Calculated properties

Pb₃Hg₃S₂Te₄ (#99) was studied in r2SCAN, where its crystallographic density Dx equals 8.307 g/cc, its average nearest-neighbour interatomic distance equals 2.871 Å, its lattice parameter a equals 4.390 Å, its unit-cell parameter c equals 18.65 Å and its average distance from the Hg site to its first coordination shell equals 3.081 Å.

Within optB88-vdW, Mg2Sc2Pd3Pt9 (I4/mmm) (remark: doubtful: it includes the strain energy of another functional's geometry) is found to have a ΔEf of -0.83 eV/atom.

B2 SrO (at 20 GPa) was studied in PBEsol+D3 (remark: doubtful), where its directionally averaged hole effective mass (harmonic mean) equals 0.693 mₑ.

Within SevenNet-0 (machine-learned potential), La₁₀Ag₈LiZn (#139) (remark: without LO-TO splitting) is found to have a maximum zone-center phonon frequency (no LO-TO splitting) of 213 cm^-1.

Within EAM (force field), Zr₂TiCo₃Cu₆ (#63) (remark: doubtful: it relaxed to a cell whose proportions differ from the given one's by over 8%) is found to have a V/N of 13.3 Å3/atom.

Sc₄As₂PSe (#123) was studied in LDA, where its ΔEf equals -1.60 eV/atom.

Within MACE-MPA-0 (machine-learned potential), Ta₂Ag (#69) is found to have a V/N of 18.1 Å3/atom.

BaSrNH (#8) (+2% biaxial strain in the (010) plane, other dimensions held) was studied in r2SCAN, where its E(ε) − E(0) equals 3.779 meV per atom and its mean in-plane stress σ∥ (positive = tensile) equals 1.569 GPa.

Pb3HgS4 (P4/mmm) was studied in LDA, where its V/N equals 23.8 Å3/atom.

CoAl4Ni2Cu (P4mm) was studied in PET-OMat-S (machine-learned potential), where its elastic modulus C44 equals 114.4 GPa, its Poisson's ratio from the Hill-averaged bulk and shear moduli equals 0.295, its speed of sound (longitudinal, polycrystalline) equals 6.384 km s⁻¹, its polycrystalline transverse sound velocity equals 3.440 km s⁻¹ and its Debye characteristic temperature from elastic data equals 496.4 K.

Within HSE06@PBE, PbP₂O₆ (#162) (at 7.5 GPa) is found to have a calculated band gap of 4.78 eV.

Within PBEsol, KCN (Cc) (at 0.5 GPa) is found to have a lattice parameter a of 7.235 Å, a lattice parameter b of 4.377 Å, a unit-cell parameter c of 8.616 Å, a crystallographic density Dx of 1.677 g/cc, an average nearest-neighbour interatomic distance of 1.714 Å and a shortest center-to-vertex distance in the N coordination polyhedron of 1.176 Å. Experimentally, KCN (cubic, Fm-3m) at ambient pressure has a density of 1.52 g/cm³ (298 K).

HfZrSe2Te2 (P-3m1) was studied in vdW-DF-cx, where its electronic density of states near the Fermi level (within about 0.4 eV) equals 0.237 states/eV per atom.

Ti₃NbCoAl₅ (#99) was studied in PBEsol, where its V/N equals 15.0 Å3/atom.

Within r2SCAN0, MgSnS₃ (#15) is found to have a calculated band gap of 3.04 eV.

Within PBEsol, ErAgTe₂ (#113) is found to have a calculated band gap of 0.00 eV.